Computed values

Calculations on Cu on Sn's site in rutile SnO2 (P42/mnm) (charge 0, spin 3/2, about C2v symmetry, nucleus: Sn with 6 O at 2.05 to 2.09 Å, 3.15 Å from the atom with the most spin, mean of 2 alike) with DD-PBE0 on HSE06 geometries (remark: the ground state is unsure; the isotropic part lacks core polarization) yield a ¹¹⁹Sn isotropic hyperfine parameter of 71.1 MHz and an anisotropic ¹¹⁹Sn hyperfine coupling constant b (A∥ = a + 2b) of -1.15 MHz.